First-principles data

GFN1-xTB (tight binding) gives SiGe (P4322) (+1.2% uniaxial strain along [001]) an elastic strain energy of 0.842 meV/atom and a uniaxial stress σ (positive in tension) of 0.984 GPa.
optB86b-vdW predicts that NbAs2 (C2/m) (+1% biaxial strain in the (001) plane) has an elastic strain energy of 3.161 meV/atom and a half-trace of the in-plane stress tensor (compression negative) of 2.714 GPa.
DFT (LDA) gives GeSi10C (P3m1) (-1% biaxial strain in the (0001) plane) an elastic strain energy of 2.607 meV/atom and a half-trace of the in-plane stress tensor (compression negative) of -2.338 GPa.
DFT-PBEsol gives platinum(II) sulfide (P4_2/mmc) (-0.5% uniaxial deformation along [100]) an elastic strain energy of 0.293 meV/atom and a uniaxial stress σ (positive in tension) of -0.761 GPa.
Stillinger-Weber (force field) predicts that Cd2Zn2Se3Te (Pm) (shear strain of +6.75% between the [001] and [010] directions) has an elastic strain energy of 11.89 meV/atom and a shear stress τ of 2.090 GPa.
PET-MAD-S 1.6+D3(BJ) (machine-learned potential) gives half-Heusler TiPtGe (+2% uniaxial deformation along [111]) an elastic strain energy of 4.396 meV/atom and a uniaxial stress σ (positive in tension) of 4.062 GPa.
DFT-PBEsol predicts that BeAl2Te3Se (P1) (+3% uniaxial deformation along [100]) has an elastic strain energy of 3.171 meV/atom and a uniaxial stress σ (positive in tension) of 1.310 GPa.
PET-OMat-S+D3(BJ) (machine-learned potential) gives delafossite silver indium oxide (R-3m) (ε = -3% along [11-20], all other strain components zero) an elastic strain energy of 7.092 meV/atom and a uniaxial stress σ (positive in tension) of -5.191 GPa.
PET-OMat-S (machine-learned potential) predicts that AlB2N3 (I-4m2) ((001) in-plane biaxial strain of -0.5%) has an elastic strain energy of 0.702 meV/atom and a half-trace of the in-plane stress tensor (compression negative) of -3.068 GPa.
DFT-PBEsol predicts that beta-cristobalite silica (I-42d) (ε = +2% along [110], all other strain components zero) has an elastic strain energy of 0.660 meV/atom and a uniaxial stress σ (positive in tension) of 0.998 GPa.
r²SCAN+rVV10 gives RbK2ReO4 (I-4) ((001) in-plane biaxial strain of -1.6%) an elastic strain energy of 2.587 meV/atom and a half-trace of the in-plane stress tensor (compression negative) of -1.387 GPa.
PET-OMAD-S (machine-learned potential) predicts that SrTaP2O8 (C2/m) ((001) in-plane biaxial strain of +2%) has an elastic strain energy of 4.299 meV/atom and a half-trace of the in-plane stress tensor (compression negative) of 2.491 GPa.